acetylacetone (enol) adsorbed on bare tetragonal SrTiO3(001), TiO2-ended, coverage 0.83 per nm², reacted: split into C5H7O2 (on Ti) and H (on O), 1 O-H bond opened by HSE06-D3//r2SCAN+rVV10 (remark: the real surface's reconstruction is left out; other products may be lower) → reactive adsorption energy relative to the gas-phase molecule (negative = exothermic) -2.57 eV
wurtzite AlN (#186), antimony substitutional on nitrogen, M_tot = 0 μ_B at q = 0, M_tot = 1 μ_B at q = -1 by DD-r2SCAN (remark: from an extrapolated curve; such barriers missed their lab check, and real ones can be far lower) → activation barrier for capture of an electron at charge 0, Marcus model 0.10 eV
ordered Hf₀.₅Zr₀.₅O₂ (#7), defect pair of a hydrogen interstitial defect and a tungsten substitutional on hafnium, polar orthorhombic phase, Hf and Zr in alternate (001) planes, charge -2, spin 1/2, about C1 symmetry, nucleus: Zr with 7 O at 2.05 to 2.22 Å, 3.44 Å from the atom with the most spin by DD-PBE0 on HSE06 geometries (remark: not checked against measurements) → e²qQ/h (⁹¹Zr) -14.1 MHz
amorphous In-Ga-Zn oxide (In:Ga:Zn = 1:3:2), O atom (bonded to 2 In and 1 Ga; 2.71 Å from the defect) at an O vacancy holding one H (charge +1; as H on metal; the missing O was bonded to 2 Ga and 1 Zn; nearest metals Ga at 1.8 Å, Ga at 1.9 Å, Zn at 2.2 Å, Ga at 2.9 Å and Zn at 3.4 Å) by r2SCAN meta-GGA (remark: such values missed their lab check; a learned potential made the glass; the sign means little, as η is near 1) → C_Q (e²qQ/h) of ¹⁷O 3.84 MHz, asymmetry parameter η of the electric field gradient tensor 0.96
hydroxylated h-La₂O₃(0001) with 10.0 OH nm⁻², O atom (in C4H13N2OTi; bonded to H and Ti; accepting an H bond from O) of the adsorbed product of the step O-Ti(NMe2)3* + H2O → O-Ti(NMe2)2(OH)* + HNMe2 (earlier: Ti(NMe2)4 binds at O-H and loses NMe2 as HNMe2), θ = 0.83 nm⁻² by r2SCAN ΔSCF on r2SCAN+rVV10 geometries (remark: its lab check passed, but had no case like this; one of several forms of this termination; the surface is metastable, as it has a lower form; the substrate's O line converged slowly; the product may have lower forms; a little less sure, as it converged slowly) → O 1s CLS relative to the substrate component 2.83 eV, final-state term of ΔEB(O 1s) relative to the substrate peak 1.42 eV
dissociation of adsorbed Si₃H₈ into adsorbed SiH₃SiH₂ and SiH₃ on the Ru/Si-terminated (110) surface of CsCl-structured RuSi bearing 14.4 Si atoms per nm², surface cell area 0.97 nm² by optB88-vdW//rev-vdW-DF2 (remark: not checked against measurements; the surface itself rearranges) → ΔrE for separately adsorbed species -0.68 eV
alpha-quartz SiO2 (P3221), S on O's site next to interstitial F, in its lowest form at each charge by HSE06 hybrid DFT (remark: the supercell may bias an open shell's anisotropy; not checked against measurements) → lowest eigenvalue of the elastic dipole tensor in charge state 0 (positive for lattice expansion) 2.1 eV, P2 (q = 0), elastic dipole tensor eigenvalue with P1 ≤ P2 ≤ P3 (positive for expansion) 6.7 eV, largest principal value of the elastic dipole tensor in charge state 0 (positive for lattice expansion) 15.0 eV
amorphous InGaZnO₄ with a surface OH density of 6.9 nm⁻², band of the symmetric C-H stretch of CH3 bonded to Si (the higher in wavenumber of 2 such; one mode per cell) at the reacting site after the step O-H* + O-SiMe2(NMe2)* → (O)2SiMe2* + HNMe2 (earlier: SiMe2(NMe2)2 binds at O-H and loses NMe2 as HNMe2), cell area 1.2 nm² by DFT (PBEsol) (remark: not checked against measurements; one small patch, and a learned potential made the glass; the product may have lower forms) → IR intensity per cell with the field normal to the surface 2.4 km/mol